DFT results

- LaRh2Zn3 in P6/mmm, +2% uniaxial strain along [1-100], other dimensions held: PET-MAD-S 1.6 (machine-learned potential) lowest zone-center optical phonon frequency (negative if imaginary) 80.83 cm^-1
- Ga5PAsSb3 in R3m: PET-OMat-S (machine-learned potential) lowest zone-center optical phonon frequency (negative if imaginary) 34.35 cm^-1
- Sr₂C₃ in Pnnm: DFT (r2SCAN) lowest zone-center optical phonon frequency (negative if imaginary) 33.99 cm^-1, one-third of the trace of the high-frequency dielectric tensor 5.664, static refractive index n(0) averaged over directions 2.380
- BeHgCd₂S₄ in R3m: SevenNet-l3i5 (machine-learned potential) lowest zone-center optical phonon frequency (negative if imaginary) 24.08 cm^-1
- BN in F-43m, +1.2% uniaxial strain along [001]: DFT (r2SCAN) lowest zone-center optical phonon frequency (negative if imaginary) 1027 cm^-1
- ordered In₀.₅Ga₀.₁₂₅Al₀.₃₇₅P in I4̄m2: DFT (PBEsol) lowest zone-center optical phonon frequency (negative if imaginary) 53.26 cm^-1
- H₃SBr in R3m, under uniaxial strain of -3% in the [11̄00] direction: PET-OMat-S+D3(BJ) (machine-learned potential) lowest zone-center optical phonon frequency (negative if imaginary) 119.8 cm^-1
- TiCoGe in P6₃/mmc: DFT (r2SCAN) (remark: doubtful: a missing or small moment may come from starting with too little spin, or none) lowest zone-center optical phonon frequency (negative if imaginary) 54.22 cm^-1
- Zr₂TaSiC₄ in P3m1, +3% isotropic strain within the (112̄0) plane: DFT (r2SCAN) lowest zone-center optical phonon frequency (negative if imaginary) 55.72 cm^-1
- AgScPbO₄ in I4̄: SevenNet-l3i5 (machine-learned potential) lowest zone-center optical phonon frequency (negative if imaginary) 56.01 cm^-1
- Sc₂HfN₃ in Immm: DFT (r2SCAN) lowest zone-center optical phonon frequency (negative if imaginary) 182.2 cm^-1
- Rb₂Na₂HgAs₂ in R3̄m, fixed K₂Na₂HgAs₂ cell: hybrid DFT (HSE06) lowest zone-center optical phonon frequency (negative if imaginary) 25.19 cm^-1
- Ta₂Co in I4/mcm: DFT (PBEsol) lowest zone-center optical phonon frequency (negative if imaginary) 99.74 cm^-1
- Hf₃Fe₂Ni in P4/mmm, under uniaxial strain of +3% in the [100] direction: DFT (r2SCAN) lowest zone-center optical phonon frequency (negative if imaginary) 65.57 cm^-1
- Pb₃MgSeTe₃ in Amm2: DFT (r2SCAN) lowest zone-center optical phonon frequency (negative if imaginary) 27.92 cm^-1
- TaNi₂Al in Fm3̄m, +1% isotropic strain within the (001) plane: DFT (r2SCAN) lowest zone-center optical phonon frequency (negative if imaginary) 122.8 cm^-1
- AgSbSn2 in P4/mmm: PET-OMat-S (machine-learned potential) lowest zone-center optical phonon frequency (negative if imaginary) -31.02 cm^-1
- LaHfCu₂ in P4/mmm, fixed LaHfRh₂ cell: PET-OMat-S (machine-learned potential) lowest zone-center optical phonon frequency (negative if imaginary) 61.53 cm^-1
- ordered MgCl₁.₅Br₀.₅ in Pmm2: r2SCAN+D3(BJ) lowest zone-center optical phonon frequency (negative if imaginary) 47.17 cm^-1
- PbCl4 in I-42m, at 4.5 GPa: HSE06+D3 lowest zone-center optical phonon frequency (negative if imaginary) 72.74 cm^-1
- Nb₂V₃Fe in R3̄m, +1.5% isotropic strain within the (0001) plane: hybrid DFT (HSE06) lowest zone-center optical phonon frequency (negative if imaginary) 119.5 cm^-1
- aluminum in P6/mmm: DFT (r2SCAN) lowest zone-center optical phonon frequency (negative if imaginary) -90.78 cm^-1
- ordered BeHg₂Se₂.₅Te₀.₅ in P3m1: DFT (PBEsol) lowest zone-center optical phonon frequency (negative if imaginary) 15.28 cm^-1
- LaHgAsO in P4/nmm: hybrid DFT (HSE06) lowest zone-center optical phonon frequency (negative if imaginary) 33.95 cm^-1
- ordered Mg₀.₂₅Cd₀.₂₅Hg₀.₅Se in I4̄2m, under uniaxial strain of +1.6% in the [100] direction: hybrid DFT (HSE06) lowest zone-center optical phonon frequency (negative if imaginary) 26.33 cm^-1
- Mg₃Cu₃S₄Te₂ in P3m1: PET-OMat-S (machine-learned potential) lowest zone-center optical phonon frequency (negative if imaginary) 13.28 cm^-1
- MgAg₄P₂ in P4₂/mnm: PET-OMAD-S (machine-learned potential) lowest zone-center optical phonon frequency (negative if imaginary) -52.32 cm^-1
- InGaPSb in P3m1, -2% biaxial strain in the (0001) plane: DFT (PBEsol) lowest zone-center optical phonon frequency (negative if imaginary) 30.14 cm^-1
- W3Rh5 in Amm2: PET-MAD-S 1.6 (machine-learned potential) lowest zone-center optical phonon frequency (negative if imaginary) 88.46 cm^-1
- KNaCaSn in F-43m: PET-MAD-S 1.6 (machine-learned potential) lowest zone-center optical phonon frequency (negative if imaginary) 100.3 cm^-1, mean κ_lat (T = 300 K) 1.205 W m⁻¹ K⁻¹, average κL at 300 K (isotopically pure) 1.211 W m⁻¹ K⁻¹
- Sr₂CaAl in P4mm: DFT (PBEsol) lowest zone-center optical phonon frequency (negative if imaginary) 58.43 cm^-1, 300 K lattice-scattering resistivity in the basal plane 48.17 μΩ cm, c-axis electron-phonon resistivity at 300 K 44.21 μΩ cm, λ 0.388, electron mean free path at 300 K 4.635 nm
- ordered Hf₀.₅Zr₀.₅PtGa₂ in Amm2, at a pressure of 16 GPa: DFT (PBEsol) lowest zone-center optical phonon frequency (negative if imaginary) 88.52 cm^-1